Crystal & System & Functional & Remark & Quadrupole coupling C_Q of ¹⁷O [MHz] & Field-gradient asymmetry η \\
\hline
InGaZnO4 (amorphous) & O atom (bonded to 1 In, 1 Ga and 2 Zn; 2.34 Å from the defect) at an O vacancy (charge +2; the missing O was bonded to 3 In and 1 Ga; nearest metals Ga at 2.2 Å, In at 2.2 Å, In at 2.3 Å, In at 2.6 Å and Ga at 3.4 Å) & r²SCAN & such values missed their lab check; a learned potential made the glass & 3.37 & 0.48 \\